Simulation summary

Si(001)-(2×1):H, reaction H* + H* → H2(g) (recombinative desorption) at facing atoms of two dimer rows (Si-H and Si-H), surface supercell of 2.36 nm²; RPBE//r2SCAN+rVV10 (remark: not checked against measurements); net reaction energy to the desorbed, separated products: 2.14 eV; E<sub>rxn</sub>, adsorbed final state, no desorption: 2.18 eV; ΔE<sub>des</sub> of the gaseous product: -0.04 eV
4H-SiC, tungsten in an interstitial position (W<sub>i</sub>), 4H polytype, charge +1, spin 1/2, about C3v symmetry, nucleus: Si with 4 C at 1.88 to 1.89 Å, 3.67 Å from the atom with the most spin, mean of 3 alike; PBEsol on HSE06 geometries; Voronoi spin population of the atom: 0.006 electrons
(-103)-oriented twin boundary within monoclinic HfO<sub>2</sub>; DFT-r2SCAN (remark: not checked against measurements); ideal brittle fracture energy of the perfect lattice on the GB planes: 4.68 J/m²
gas-phase transition structure for abstraction by H from BBr<sub>3</sub>, forming BBr<sub>2</sub> and HBr, doublet PES; ωB97X-D3(BJ); unsigned imaginary frequency ν<sub>i</sub>: 274 cm^-1; B···H separation in the additional bonding contact between the reactants: 3.05 Å; B-H Mayer bond order (extra bond between the reactants): 0.13; q<sub>Hirshfeld</sub> (first reactant fragment): -0.07 e; net spin population on the first reactant fragment: 0.78
amorphous InGaZnO<sub>4</sub> cooled from the melt at 270 K/ps, O atom (bonded to 3 In and 1 Zn; 3.39 Å from the defect) at an O vacancy (charge 0; the missing O was bonded to 2 In and 1 Ga; nearest metals In at 1.7 Å, In at 1.8 Å, Ga at 2.4 Å, Ga at 3.5 Å and In at 3.7 Å); LAK on r2SCAN geometries (remark: such values missed their lab check; a learned potential made the glass; includes a lasting rearrangement of the glass); C_Q(¹⁷O): 1.07 MHz
wurtzite AlN co-doped with Zn (16.7% of cation sites) and Ti (16.7% of cation sites), (0001) film, -1% biaxial strain, one Al<sub>32</sub>Zn<sub>8</sub>Ti<sub>8</sub>N<sub>48</sub> SQS, single-domain; DFT-PBEsol (remark: not checked against measurements); elastic stiffness constant C<sub>11</sub>: 330 GPa; elastic stiffness constant C<sub>12</sub>: 150 GPa; elastic stiffness constant C<sub>13</sub>: 124 GPa; elastic stiffness constant C<sub>33</sub>: 303 GPa; elastic stiffness constant C<sub>44</sub>: 84 GPa
GaAs (F-43m), ordered alloy with Al on 1 of 4 Ga sites, neutral Ga3AlAs4 cell of symmetry P-43m, in tension along [111], other stresses relaxed; DFT-r2SCAN; deformation energy ΔE at 15% strain in tension: 174.5 meV atom⁻¹; deformation energy ΔE at 16.2% strain in tension: 197.7 meV atom⁻¹; deformation energy ΔE at 16.9% strain in tension: 209.2 meV atom⁻¹; deformation energy ΔE at 17.5% strain in tension: 220.3 meV atom⁻¹
gas-phase ion-pair formation e⁻ + SiH2Et → SiHEt⁺ + H⁻ + e⁻; PBE0-D3(BJ)//ωB97X-D3(BJ) (remark: not checked against measurements); thermodynamic energy threshold E<sub>thr</sub> at 0 K: 10.23 eV
vacuum-separated Hf<sub>0.5</sub>Zr<sub>0.5</sub>O<sub>2</sub> (101) slab containing 7 cation layers and constructed from the monoclinic structure (space group P21/c), Hf planes alternating with Zr planes, no capping or adsorbates; PBEsol on r2SCAN+rVV10 geometries (remark: not checked against measurements); E<sub>surf</sub> (mean of both faces): 1.68 J/m²; energy difference E − E<sub>m</sub> (m: bulk monoclinic P21/c phase): 617.8 meV per cation; abs. face-to-face vacuum-level offset: 0.02 eV
LuB<sub>12</sub> (Fm-3m), at the r2SCAN equilibrium geometry; r2SCAN with spin–orbit coupling + Boltzmann transport with a constant mean free path (remark: the same calculation in r2SCAN missed its lab check); apparent Hall density at T = 295 K based on the magnitude of the average R<sub>H</sub>: 1.34 ×10²² cm⁻³; ratio of Hall mobility to mean free path (in nm) at 295 K: 2.53 cm²/Vs
gas-phase dissociative electron attachment e⁻ + TaMeCl3 → TaCl3 + CH3⁻; CCSD(T)//ωB97X-D3(BJ) (remark: not checked against measurements; a ground state's spin is unsure); thermodynamic energy threshold E<sub>thr</sub> at 0 K: 2.70 eV
Ti (P6<sub>3</sub>/mmc), under [10-10] uniaxial tensile stress; DFT-r2SCAN (remark: in r2SCAN the structure is unstable, or nearly so, even before it's strained; run without spin, though a magnetic state lies lower at the highest stress); transverse strain along [-12-10] at 1% tensile strain: -0.4 %; transverse strain along [-12-10] at 2.5% tensile strain: -0.8 %; transverse strain along [-12-10] at 5% tensile strain: -1.6 %; transverse strain along [-12-10] at 7.5% tensile strain: -2.2 %; transverse strain along [-12-10] at 10% tensile strain: -2.6 %; transverse strain along [-12-10] at 12.5% tensile strain: -2.7 %